Simulation summary

- GaCo3Hf3 (#63): HSE06 near-Fermi-level density of states (DOS, window half-width ≈ 0.4 eV) 0.501 states/eV per atom
- TiHf2Se4Te2 (#8), freestanding sheet, 1 monolayer: optB88-vdW (remark: doubtful) E_vac − EF 5.15 eV
- Sc4AsS3(100) surface (#139), t_film = 7.8 Å: HSE06 (remark: doubtful) near-Fermi-level density of states (DOS, window half-width ≈ 0.2 eV) 0.385 states/eV per atom
- InPd12Zr3 (#123): vdW-DF2 near-Fermi-level density of states (DOS, window half-width ≈ 0.4 eV) 0.158 states/eV per atom
- NbTaSr3O8 (#160): PBEsol conduction-band effective mass 0.43 m_e
- AgF2, (010) film, about 11 Å thick, with Br for the outermost F: HSE06 (remark: doubtful: this k-mesh is coarse for a metal) E_vac − EF 6.63 eV
- Al2GaSc4N7 (#8), neutral vacancy on the scandium sublattice (VSc) (site 1 of 4), 28-atom supercell, referenced to the pure elements: r2SCAN defect formation enthalpy ΔHf 10.04 eV
- cubic ZrFeF6: r2SCAN+rVV10 spin polarization around the Fermi energy -100 %, maximum site-projected spin moment 3.652 μB
- CoCuAs (#129), neutral vacancy on the arsenic sublattice (VAs), 24-atom supercell, referenced to the pure elements: PBEsol defect formation enthalpy ΔHf 2.01 eV
- Rh4SrSi3 (#123), neutral silicon-on-rhodium antisite defect (SiRh), 32-atom supercell, referenced to the pure elements: r2SCAN defect formation enthalpy ΔHf 1.61 eV
- Mo2V2S7Se (P3m1), neutral Mo vacancy (site 2 of 2), 36-atom cell: r2SCAN+D3(BJ) near-Fermi-level density of states (DOS, window half-width ≈ 0.4 eV) 0.201 states/eV per atom, spin polarization around the Fermi energy -41.34 %, total spin moment per cell 5.836 μB, maximum site-projected spin moment 0.963 μB
- AuSrSbSe3 (#11), neutral vacancy on the antimony sublattice (VSb), 24-atom supercell, referenced to the pure elements: LDA (remark: doubtful: it includes the strain energy of another functional's geometry) defect formation enthalpy ΔHf 2.51 eV
- GaAl3Ir4Ba8 (#160): PBEsol heat of formation -0.37 eV per atom
- InAuMg2 (#123), indium-site lead (PbIn), 1/8 substitution: BLYP near-Fermi-level density of states (DOS, window half-width ≈ 0.4 eV) 0.360 states/eV per atom
- Ni5Mg3O8 (#166), nickel-site aluminum (AlNi) (site 1 of 3), 1/10 substitution: r2SCAN (remark: not the ground state) total spin moment per cell 17 μB, maximum site-projected spin moment 1.658 μB
- Cd2ZnS2Te (Imm2): PET-MAD-S 1.6+D3(BJ) (machine-learned potential) volume per atom 25.9 Å³ per atom